Calculated properties

| Crystal | Symmetry | System | Theory | ¹³C Fermi contact term a [MHz] | ¹³C anisotropic hyperfine parameter b (A∥ = a + 2b) [MHz] | N↑ − N↓ in the atom's Voronoi cell [electrons] |
|---|---|---|---|---|---|---|
| 3C-SiC | F-43m | Al on Si's site next to Al on Si's site, 3C polytype, charge -1, spin 1/2, about C2v symmetry, nucleus: C with 2 Si at 1.83 Å and 2 Al at 2.01 Å, with the most spin | PBEsol on HSE06 geometries | 15.7 | 25.3 | 0.265 |
| C | Fd$\bar{3}$m, cubic | substitutional Pt (PtC), charge -1, spin 3/2, about Td symmetry, nucleus: C with 4 C at 1.52 to 1.54 Å, 5.06 Å from the atom with the most spin, mean of 12 alike | PBEsol on HSE06 geometries | 1.51 | 0.38 | 0.007 |
| α-Al$_{2}$O$_{3}$ | R$\bar{3}$c, rhombohedral | C-on-Al substitution paired with a La-on-Al substitution (CAl–LaAl), charge -2, spin 1/2, about C1 symmetry, nucleus: C with 2 O at 1.41 to 1.43 Å, 1 Al at 2.11 Å and 1 La at 2.78 Å, part of the defect and with the most spin | DD-PBE0 on HSE06 geometries | 257 | 85.0 | 0.734 |
| cubic BN | - | C-on-B substitution paired with a N vacancy (CB–VN), charge +1, spin 1/2, about C3v symmetry, nucleus: C with 3 N at 1.47 Å, part of the defect and with the most spin | DD-PBE0 on HSE06 geometries | 394 | 62.8 | 0.557 |